Simulation summary

Ga3AlAs2Sb2 in Cm
functional: DFT (PBEsol)
bulk modulus B<sub>0</sub>: 60 GPa

bismuth phosphate in Cmcm, #63, (010) in-plane biaxial strain of +0.75%
functional: DFT (PBEsol)
length of lattice vector a: 7.047 Å
b lattice parameter: 6.318 Å
cell parameter along the c axis: 7.240 Å
crystallographic density D<sub>x</sub>: 6.263 g/cm³
average nearest-neighbor distance: 1.687 Å
minimum distance from Bi to its nearest neighbors: 2.388 Å
expt.: unstrained BiPO4 (P21/m): density = 6.323 g/cm³

tantalum nickel sulfide in Cmcm, #63, +1% biaxial strain in (010), no Poisson relaxation
functional: PET-OMAD-S+D3(BJ) (machine-learned potential)
strain energy: 1.928 meV atom⁻¹
mean in-plane stress (negative in compression): 1.712 GPa

zinc-blende AlAs in F-43m
functional: GW (G0W0 from LDA)
calculated smallest valence-to-conduction band gap at the same k-point: 2.302 eV
expt.: smallest direct gap = 3.02 eV

PbSO4, sheet, on the lattice of SnSO4
functional: DFT (PBEsol)
average nearest-neighbor distance: 1.626 Å
thickness excluding van der Waals radii: 4.504 Å
average distance from the Pb site to its 3 nearest neighbors: 2.344 Å

ordered Ba<sub>0.5</sub>Sr<sub>0.5</sub>NbO<sub>3</sub> in Fm-3m, #225, (001) in-plane biaxial strain of +1.5%
functional: DFT-LDA
density of states within about 0.2 eV of the Fermi energy: 0.246 states/eV per atom
strain energy: 7.657 meV atom⁻¹
mean in-plane stress (negative in compression): 6.078 GPa

Si2 Sn1 in I4/mmm, #139
functional: DFT (PBE)
remark: doubtful: it includes the strain energy of another functional's geometry
energy difference ΔE with respect to the Cm phase: 228.2 meV atom⁻¹

lead bromide, nanosheet, in-plane ε<sub>xx</sub> = ε<sub>yy</sub> = +2.4%
functional: HSE06@PBE
ionization potential (IP): 7.47 eV